wurtzite Al0.67Sc0.33N(0001) thin-film capacitor with its top and bottom Mo(110) electrodes shorted together, 8 cation planes thick, ordered alloy with zigzag chains of the rarer cation, bcc Mo strained to fit the film, single domain, with Ti in place of the metal of the electrode's first plane at its top interface, polarized toward the top interface / PBEsol with a finer k-mesh on r2SCAN+rVV10 geometries (remark: the same calculation in HSE06 missed its lab check; an interface reacted) / electron barrier (interface that the polarization points away from): 0.83 eV / electron barrier (interface that the polarization points toward): 0.65 eV / hole barrier (interface that the polarization points away from): 1.98 eV / hole barrier (interface that the polarization points toward): 2.16 eV
(001)-oriented polar orthorhombic Hf0.5Zr0.5O2 film (space group Pca2_1) between two short-circuited RuAl(110) electrodes, 8 cation planes thick, ordered alloy, CsCl-type RuAl strained to fit the film, abrupt single-domain model, polarization counted from cubic fluorite, with 1/2 O removed and 1/2 F added for each outermost cation at its top interface, polarized away from the top interface / HSE06 band edges on the r2SCAN+rVV10 line-up (remark: this method missed its lab check) / electron barrier (interface that the polarization points away from): 1.95 eV / electron barrier (interface that the polarization points toward): 2.11 eV / hole barrier (interface that the polarization points away from): 3.82 eV / hole barrier (interface that the polarization points toward): 3.66 eV